First-principles data

wurtzite ZnO with 16.7% Li and 16.7% Sc on the cation sublattice, unstressed, disorder represented by a single Zn32Li8Sc8O48 quasirandom cell / r2SCAN+rVV10 / average Bader charge of Zn: 1.28 e / average Bader charge of Li: 0.89 e / average Bader charge of Sc: 2.03 e / average Bader charge of O: -1.34 e
layered hexagonal (held flat) Zn0.67Mg0.33O with Na on 4.17% of the cation sites and compensating vacancies on 2.08% of the O sites, stress-free, one quasi-random Zn30Mg16Na2O47 cell / r2SCAN+rVV10 / average Bader charge of Zn: 1.29 e / average Bader charge of Mg: 1.74 e / average Bader charge of Na: 0.85 e / average Bader charge of O: -1.45 e
wurtzite ZnO with 4.17% Li and 4.17% Sc on the cation sublattice, unstressed, disorder represented by a single Zn44Li2Sc2O48 quasirandom cell / r2SCAN+rVV10 / average Bader charge of Zn: 1.29 e / average Bader charge of Li: 0.89 e / average Bader charge of Sc: 2.02 e / average Bader charge of O: -1.30 e
wurtzite ZnO doped with 25% Ca on the cation sites, unstressed, disorder represented by a single Zn36Ca12O48 quasirandom cell / r2SCAN+rVV10 / average Bader charge of Zn: 1.27 e / average Bader charge of Ca: 1.54 e / average Bader charge of O: -1.34 e